Calculated properties

the scandium yttrium nitride Sc₃YN (Pm3̄m) was studied in PET-MAD-S 1.6 (machine-learned potential), where its elastic stiffness coefficient c11 equals 74.04 GPa, its elastic stiffness coefficient c12 equals 76.11 GPa and its elastic stiffness coefficient c44 equals 52.98 GPa.
Within PBEsol, HfSiC2 (R3m) (+1% uniaxial strain along [0001]) is found to have an elastic stiffness coefficient c11 of 293.5 GPa, an elastic stiffness coefficient c12 of 95.48 GPa, an elastic stiffness coefficient c13 of 92.33 GPa, an elastic stiffness coefficient c33 of 367.3 GPa and an elastic stiffness coefficient c44 of -18.11 GPa.
the Mo-Rh-Pt compound Mo₂RhPt (P4mm) was studied in PET-MAD-S 1.6 (machine-learned potential), where its elastic stiffness coefficient c11 equals 403.5 GPa, its elastic stiffness coefficient c12 equals 112.1 GPa, its elastic stiffness coefficient c13 equals 177.0 GPa, its elastic stiffness coefficient c33 equals 379.9 GPa and its elastic stiffness coefficient c44 equals -0.46 GPa.
Within PET-OMAD-S (machine-learned potential), NaN3 (R-3m) is found to have an elastic stiffness coefficient c11 of 30.86 GPa, an elastic stiffness coefficient c12 of 11.50 GPa, an elastic stiffness coefficient c13 of 20.51 GPa, an elastic stiffness coefficient c33 of 88.31 GPa and an elastic stiffness coefficient c44 of -3.72 GPa.
the Au-Ag-Sn compound AuAg₂Sn (P6̄m2) was studied in PET-OMat-S (machine-learned potential), where its elastic stiffness coefficient c11 equals 84.15 GPa, its elastic stiffness coefficient c12 equals 91.02 GPa, its elastic stiffness coefficient c13 equals 51.18 GPa, its elastic stiffness coefficient c33 equals 129.5 GPa and its elastic stiffness coefficient c44 equals 5.92 GPa.
In₂NSb (P4̄m2) was studied in PBEsol (remark: doubtful: the cell is unstable against strain in DFT), where its elastic stiffness coefficient c11 equals 36.73 GPa, its elastic stiffness coefficient c12 equals 99.08 GPa, its elastic stiffness coefficient c13 equals 67.16 GPa, its elastic stiffness coefficient c33 equals 77.79 GPa and its elastic stiffness coefficient c44 equals 11.83 GPa.
TiMoC (R3m) was studied in PBEsol (remark: doubtful: the cell is unstable against strain in DFT), where its elastic stiffness coefficient c11 equals 351.2 GPa, its elastic stiffness coefficient c12 equals 112.0 GPa, its elastic stiffness coefficient c13 equals 165.2 GPa, its elastic stiffness coefficient c33 equals 314.0 GPa and its elastic stiffness coefficient c44 equals -39.74 GPa.
BAlN2 (R-3m) was studied in PBEsol (remark: doubtful: the cell is unstable against strain in DFT), where its elastic stiffness coefficient c11 equals 546.8 GPa, its elastic stiffness coefficient c12 equals 330.8 GPa, its elastic stiffness coefficient c13 equals 54.16 GPa, its elastic stiffness coefficient c33 equals 848.7 GPa and its elastic stiffness coefficient c44 equals 111.8 GPa.
Within MACE-MPA-0 (machine-learned potential), ZnGeN2 (R-3m) is found to have an elastic stiffness coefficient c11 of 341.9 GPa, an elastic stiffness coefficient c12 of 131.9 GPa, an elastic stiffness coefficient c13 of 65.52 GPa, an elastic stiffness coefficient c33 of 352.4 GPa and an elastic stiffness coefficient c44 of -3.73 GPa.
In the lab, K (Im-3m) shows a C11 of 3.71 GPa (bcc, single crystal, 295 K), a C12 of 3.14 GPa (A2, single crystal, 298 K, adiabatic) and a C44 of 1.88 GPa (cubic, single crystal, 295 K). body-centered cubic potassium was studied in PET-OMAD-S (machine-learned potential), where its elastic stiffness coefficient c11 equals 1.28 GPa, its elastic stiffness coefficient c12 equals 6.16 GPa and its elastic stiffness coefficient c44 equals 3.12 GPa.
the Na-Sn compound NaSn (P4/mmm) was studied in PET-OMAD-S (machine-learned potential), where its elastic stiffness coefficient c11 equals 54.05 GPa, its elastic stiffness coefficient c12 equals 21.99 GPa, its elastic stiffness coefficient c13 equals 19.59 GPa, its elastic stiffness coefficient c33 equals 34.04 GPa and its elastic stiffness coefficient c44 equals 16.44 GPa.
Within MACE-MPA-0 (machine-learned potential), ZrSiC₂ (R3m) is found to have an elastic stiffness coefficient c11 of 110.8 GPa, an elastic stiffness coefficient c12 of 184.2 GPa, an elastic stiffness coefficient c13 of 93.35 GPa, an elastic stiffness coefficient c33 of 238.2 GPa and an elastic stiffness coefficient c44 of -4.15 GPa.
the Ti-Cu-Al compound Ti₂CuAl (P3m1) was studied in PET-MAD-S 1.6 (machine-learned potential), where its elastic stiffness coefficient c11 equals 99.92 GPa, its elastic stiffness coefficient c12 equals 108.5 GPa, its elastic stiffness coefficient c13 equals 73.07 GPa, its elastic stiffness coefficient c33 equals 206.5 GPa and its elastic stiffness coefficient c44 equals 43.49 GPa.
Within WC, cubic cesium silver indium bromide (with the lattice vectors of Cs₂AgBiBr₆) is found to have an elastic stiffness coefficient c11 of -33.86 GPa, an elastic stiffness coefficient c12 of 44.41 GPa and an elastic stiffness coefficient c44 of 7.42 GPa.
beta-lead dioxide was studied in PBEsol, where its elastic stiffness coefficient c11 equals 125.1 GPa, its elastic stiffness coefficient c12 equals 125.9 GPa, its elastic stiffness coefficient c13 equals 116.3 GPa, its elastic stiffness coefficient c33 equals 262.3 GPa and its elastic stiffness coefficient c44 equals 43.97 GPa.
Within SevenNet-0 (machine-learned potential), the copper nickel silicide CuNi₂Si (Fm3̄m) is found to have an elastic stiffness coefficient c11 of 169.9 GPa, an elastic stiffness coefficient c12 of 177.7 GPa and an elastic stiffness coefficient c44 of 60.36 GPa.
Within MACE-MPA-0 (machine-learned potential), Cu3OI (Pm-3m) is found to have an elastic stiffness coefficient c11 of 69.52 GPa, an elastic stiffness coefficient c12 of 71.51 GPa and an elastic stiffness coefficient c44 of 7.89 GPa.
the Pt-Cu-Al compound PtCu₂Al (Fm3̄m) was studied in PBEsol (remark: doubtful: the cell is unstable against strain in DFT), where its elastic stiffness coefficient c11 equals 167.7 GPa, its elastic stiffness coefficient c12 equals 193.5 GPa and its elastic stiffness coefficient c44 equals 93.75 GPa.
Within PBEsol, CdZn (Fd-3m) (remark: doubtful: the cell is unstable against strain in DFT) is found to have an elastic stiffness coefficient c11 of 35.71 GPa, an elastic stiffness coefficient c12 of 75.74 GPa and an elastic stiffness coefficient c44 of -19.77 GPa.
the Pd-Ag-Sn compound Pd₂AgSn (P6̄m2) was studied in PET-OMat-S (machine-learned potential), where its elastic stiffness coefficient c11 equals 99.08 GPa, its elastic stiffness coefficient c12 equals 103.8 GPa, its elastic stiffness coefficient c13 equals 80.61 GPa, its elastic stiffness coefficient c33 equals 141.6 GPa and its elastic stiffness coefficient c44 equals 47.01 GPa.
SrCAs2 (R-3m) was studied in PET-OMat-S (machine-learned potential), where its elastic stiffness coefficient c11 equals 27.38 GPa, its elastic stiffness coefficient c12 equals 18.68 GPa, its elastic stiffness coefficient c13 equals 21.04 GPa, its elastic stiffness coefficient c33 equals 36.80 GPa and its elastic stiffness coefficient c44 equals 0.64 GPa.